HSE06 on r2SCAN geometries run on amorphous In-Ga-Zn oxide (In:Ga:Zn = 2:1:2), In atom (with a share of the trapped electrons; neighbours O at 2.14, 2.28 and 2.50 Å; nearest metal Zn at 2.94 Å; 2.51 Å from the defect) at an O vacancy holding one H (charge -1; as H on metal; the missing O was bonded to 1 In, 1 Ga and 1 Zn; nearest metals Ga at 1.8 Å, Zn at 2.0 Å, In at 2.5 Å, Zn at 3.0 Å and Zn at 3.3 Å) (remark: such values missed their lab check, which had only other elements; a learned potential made the glass; it may ionize in a larger cell; metals trap two of the electrons, and in HSE06 such forms are almost never as stable as charge +1; includes a lasting rearrangement of the glass) finished: ¹¹⁵In quadrupolar coupling constant C_Q = -302 MHz, asymmetry parameter of the nuclear quadrupole interaction = 0.85